At the PBEsol level, Pb2HfGeN4 (Cm) shows a wavenumber of the lowest-lying optical phonon at the Brillouin zone centre (negative if imaginary) of 54.58 cm^-1.

At the mBEEF level, BaCa3SbTe2Cl (Immm) shows a formation energy of -1.78 eV atom⁻¹.

At the HSE06 level, La$_3$Cu (#123) shows a computed VBM–CBM gap of 0.00 eV.

At the rev-vdW-DF2 level, Ti$_3$Au (#139) shows a computed VBM–CBM gap of 0.00 eV. Experimentally, Ti3Au (A15, Pm-3n) has a band gap of 0 eV (a metal, no gap).

At the r²SCAN+D4 level, ZnGa$_2$SiAs$_3$P (#8) shows an enthalpy of mixing ΔH$_{mix}$ from the I$\bar{4}$2m end members ZnGa$_2$SiAs$_4$ and ZnGa$_2$SiP$_4$ of 3.597 meV atom⁻¹.

According to optB86b-vdW, L12 CrPd$_3$ has an electronic DOS in a window of about ±0.4 eV centered on the Fermi energy of 1.182 states/eV per atom and a largest atomic spin magnetic moment of 3.112 μ_B.

According to r²SCAN+SOC, Nb$_2$Ta (#12) ([100] axis strained uniaxially by +1%) has a volume of 18.0 Å3/atom.

At the HSE06 level, InAl2AsSb2 (P3m1) shows a c$_{13}$ of 29.89 GPa, a c$_{33}$ of 113.0 GPa, a c$_{44}$ of 27.68 GPa, a Voigt-Reuss-Hill Poisson ratio ν$_{VRH}$ of 0.264, an empirically estimated Vickers hardness of 4.699 GPa and an aggregate compressional wave velocity V$_P$ of 4.562 km/s.

According to HSE06+D3(BJ), AuAlS2 (Pccm) (remark: doubtful: it includes the strain energy of another functional's geometry) has a total energy with respect to the R$\bar{3}$m structure of 101.2 meV atom⁻¹.

According to r2SCAN, ordered CdSn$_{0.5}$Si$_{0.5}$P$_2$ (#82) (+1.2% biaxial strain parallel to (110)) (remark: without LO-TO splitting) has a highest-frequency Γ mode without LO–TO splitting of 448 cm^-1.

According to HSEsol, ZnHfN$_2$ (#122) (ε$_{biax}$ = +2.4% in the (001) plane, all other strains zero) has a computed minimum direct band gap of 3.831 eV.

At the PBEsol level, chalcopyrite CuBSe$_2$ (-4.5% biaxial strain parallel to (100)) shows an elastic strain energy of 32.49 meV atom⁻¹ and a mean biaxial stress (tension positive) of -7.152 GPa.

According to PBEsol, Pb$_2$IrBiO$_6$ (#148) has a wavenumber of the lowest-lying optical phonon at the Brillouin zone centre (negative if imaginary) of 82.16 cm^-1.

At the MS1 level, IrCuAl$_2$ (#225) shows a volume of 13.2 Å3/atom.

According to HSE06, Na$_2$HgSiS$_4$ (#121) (uniaxial [110] strain of -4.5%, laterally clamped) has a computed VBM–CBM gap of 2.39 eV.

According to r²SCAN+rVV10, WMo$_2$ (#227) has a volume of 16.0 Å3/atom.

At the HSE03 level, MgRh$_5$ (#189) (+1% biaxial strain parallel to (0001)) shows an electronic DOS in a window of about ±0.2 eV centered on the Fermi energy of 0.752 states/eV per atom, an elastic strain energy of 3.442 meV atom⁻¹ and a mean biaxial stress (tension positive) of 4.019 GPa.

At the PBEsol level, Mo$_2$TiC$_3$ (#139) shows a formation energy of -0.32 eV atom⁻¹.

At the rVV10 level, RhPt (#166) (remark: doubtful) shows a total energy with respect to the P4/mmm structure of 9.75 meV atom⁻¹.

At the AM05 level, CoPd$_7$ (#225) (remark: doubtful) shows a magnetization M of 0.00 μB per atom.

At the HSE06+BSE level, LiNbO3-type LiTaO$_3$ shows a binding energy of the lowest Q = 0 exciton of 0.565 eV, a first bright exciton energy E$_X$ of 5.045 eV and a refractive index at 589 nm including excitonic effects of 2.282. Experiment gives LiTaO3 (R3c) a refractive index of 2.176 (single crystal, n0).

At the rVV10 level, H (#194) (P = 2 GPa) (remark: doubtful: two programs disagree under rVV10) shows a wavenumber of the lowest-lying optical phonon at the Brillouin zone centre (negative if imaginary) of -204.9 cm^-1.

At the r2SCAN level, NiAs-type SnCu shows an electrical resistivity at 300 K of 5.9 micro-ohm cm.

At the PET-MAD-S 1.6 (machine-learned potential) level, Hf$_5$Pt$_3$ (#115) ([001] axis strained uniaxially by +2%) shows a wavenumber of the lowest-lying optical phonon at the Brillouin zone centre (negative if imaginary) of 55.12 cm^-1.